| Formula | Case | Method | Highest Hirshfeld spin population on one methoxo ligand | Hirshfeld spin population on the acetato ligand |
|---|---|---|---|---|
| gaseous Si(OMe)3(OAc)⁺ | doublet, cation of: (acetato)trimethoxysilane | ωB97X-D3(BJ) | 0.37 | 0.61 |